Simulation summary

According to vdW-DF-cx, rhombohedral MnS2 in #166 has a net magnetic moment μ of 0.9 μ_B/atom.

According to SOGGA11, rhombohedral BaCrF6 in #166 (pressurized to 12 GPa) has a net magnetic moment μ of 0.2 μ_B/atom.

At the v2-sregTM level, rutile VO2 in P42/mnm (+0.75% biaxial strain in the (110) plane) shows a net magnetic moment μ of 0.3 μ_B/atom.

According to r2SCAN+rVV10, cubic Mn5Al3 in #229 has a net magnetic moment μ of 2.1 μ_B/atom.